{"compound": "Mn2NiPtS4O16", "space_group": "C2/m", "method": "hybrid DFT (HSE06)", "largest single-site spin moment (m_max) [Bohr magnetons]": 4.550}
{"compound": "tetragonal Zr2Pd9Ge", "space_group": "P4/mmm, No. 123", "system": "neutral antisite Ge on the Pd sublattice (GePd) (site 2 of 4), 24-atom cell, from the pure elements", "method": "optPBE-vdW", "remark": "doubtful: it includes the strain energy of another functional's geometry", "E_form [eV]": 1.86}